Within ωB97M-V//ωB97X-D3(BJ), the gas-phase dissociation SiEtCl2⁻ → SiEtCl⁻ + Cl (remark: not checked against measurements) is found to have a dissociation energy (T = 0 K) of 4.79 eV. Within ωB97M-V//ωB97X-D3(BJ), the gas-phase dissociation GeMe2I2⁻ → GeMe2I⁻ + I (remark: not checked against measurements) is found to have a dissociation energy (T = 0 K) of 1.84 eV. Within ωB97M-V//ωB97X-D3(BJ), the gas-phase dissociation Si(OH)(OEt)2⁺ → Si(OEt)2 + OH⁺ (remark: not checked against measurements) is found to have a dissociation energy (T = 0 K) of 10.24 eV. Within ωB97M-V//ωB97X-D3(BJ), the unimolecular decomposition GaHI⁻ → I + GaH⁻ in vacuum (remark: not checked against measurements) is found to have a dissociation energy (T = 0 K) of 3.75 eV. bond cleavage in isolated SiO(OH)2⁻ giving SiO(OH)⁻ + OH was studied in ωB97M-V//ωB97X-D3(BJ) (remark: not checked against measurements), where its dissociation energy (T = 0 K) equals 3.30 eV. Within ωB97M-V//ωB97X-D3(BJ), the gas-phase dissociation TeH(SMe)⁻ → TeH⁻ + SMe (remark: not checked against measurements) is found to have a dissociation energy (T = 0 K) of 0.86 eV. Within ωB97M-V//ωB97X-D3(BJ), the gas-phase fragmentation of precursor ion Ni(CO)(PF3)⁺ to product ion Ni(CO)⁺ and neutral PF3 (remark: not checked against measurements; far from the other functionals; the double hybrid and the other functionals disagree) is found to have a dissociation energy (T = 0 K) of 1.45 eV. Within ωB97M-V//ωB97X-D3(BJ), the unimolecular decomposition TiHCl3⁻ → H + TiCl3⁻ in vacuum (remark: not checked against measurements; unsure, as CCSD(T) disagrees) is found to have a dissociation energy (T = 0 K) of 2.54 eV. the gas-phase dissociation Mo(O)MeCl⁻ → MoMeCl⁻ + O was studied in ωB97M-V//ωB97X-D3(BJ) (remark: not checked against measurements), where its dissociation energy (T = 0 K) equals 6.71 eV. Within ωB97M-V//ωB97X-D3(BJ), the gas-phase dissociation Sn(O)Me2⁻ → SnMe2⁻ + O (remark: not checked against measurements) is found to have a dissociation energy (T = 0 K) of 4.08 eV. the gas-phase dissociation SnMe3(OMe)⁺ → SnMe3⁺ + OCH3 was studied in ωB97M-V//ωB97X-D3(BJ) (remark: not checked against measurements), where its dissociation energy (T = 0 K) equals 1.22 eV. the gas-phase dissociation Zr(CH2SiMe3)Cl3⁻ → Zr(CH2SiMe3)Cl2 + Cl⁻ was studied in ωB97M-V//ωB97X-D3(BJ) (remark: not checked against measurements), where its dissociation energy (T = 0 K) equals 2.85 eV. the gas-phase dissociation AlMe3⁺ → AlMe2 + CH3⁺ was studied in ωB97M-V//ωB97X-D3(BJ) (remark: not checked against measurements), where its dissociation energy (T = 0 K) equals 4.47 eV. the gas-phase fragmentation of the loose ion–neutral complex CH2ClCH2Cl⁻ to Cl⁻ + CH2ClCH2 (parent molecule: 1,2-dichloroethane) was studied in ωB97M-V//ωB97X-D3(BJ) (remark: not checked against measurements), where its dissociation energy (T = 0 K) equals 0.51 eV. the gas-phase fragmentation of the loose ion–neutral complex InH2(NH3)⁻ to H⁻ + InH(NH3) was studied in ωB97M-V//ωB97X-D3(BJ) (remark: not checked against measurements), where its dissociation energy (T = 0 K) equals 1.93 eV. Within ωB97M-V//ωB97X-D3(BJ), rearranged RuHCl3⁺ → RuCl3⁺ + H (gas phase) (remark: not checked against measurements; a ground state's spin is unsure) is found to have a dissociation energy (T = 0 K) of 2.72 eV.